DFT-r2SCAN predicts that the HfNb2VN4(11-20) surface (P3m1) (7.4 Å film) (remark: doubtful) has a density of states within about 0.2 eV of the Fermi energy of 0.337 states/eV per atom and an electron spin polarization in an energy window around EF of 14.21 %.
WC gives the body-centered cubic Sr(111) surface (5.4 Å film) a density of states within about 0.2 eV of the Fermi energy of 0.664 states/eV per atom.
DFT-HSE06 gives the ordered HfAs0.5P0.5(11-20) surface (P63/mmc) (3.7 Å film) a density of states within about 0.2 eV of the Fermi energy of 0.365 states/eV per atom.
rMS-RPBEl predicts that the (11-20) surface of BaIrNiCu (R3m) (6.3 Å film) has a density of states within about 0.2 eV of the Fermi energy of 1.198 states/eV per atom.
DFT-HSE06 gives a (101) slab of TiBi2 (about 9 Å thick, with Sb for the outermost Bi) a density of states within about 0.2 eV of the Fermi energy of 0.469 states/eV per atom.
r2SCAN+rVV10 gives the Hf3Au5(110) surface (P4/mmm) (12.4 Å film) a density of states within about 0.2 eV of the Fermi energy of 0.500 states/eV per atom.
HSEsol gives the Ru2Co3Ni(11-20) surface (P3m1) (5.2 Å film) (remark: doubtful: the cells may be in different spin or electronic states, so their differences needn't come from the stated change) a density of states within about 0.2 eV of the Fermi energy of 0.398 states/eV per atom and an electron spin polarization in an energy window around EF of 2.58 %.
PBEsol+SOC predicts that EuIrSn2 (Cmcm) has a density of states within about 0.2 eV of the Fermi energy of 1.691 states/eV per atom, a maximum spin magnetic moment on a single atom of 6.452 μB and a magnitude of the largest atomic orbital magnetic moment of 0.383 μB.
BEEF-vdW gives the (110) surface of FeCo2Ni (P4mm) (5.2 Å film) a density of states within about 0.2 eV of the Fermi energy of 1.046 states/eV per atom, an electron spin polarization in an energy window around EF of -75.63 % and a maximum spin magnetic moment on a single atom of 2.888 μB.
DFT-PBEsol gives the SrCuZnGe2(100) surface (P4/nmm) (4.3 Å film) (remark: doubtful) a density of states within about 0.2 eV of the Fermi energy of 0.431 states/eV per atom.
DFT-PBEsol predicts that the (110) surface of HfTi4N5 (I4/mmm) (6.4 Å film) has a density of states within about 0.2 eV of the Fermi energy of 0.395 states/eV per atom.
DFT-r2SCAN gives a (11-20) slab of Pt2ZnGe2 (about 9 Å thick (on the ordered crystal's own axes), with Ni for the outermost Pt) a density of states within about 0.2 eV of the Fermi energy of 0.349 states/eV per atom.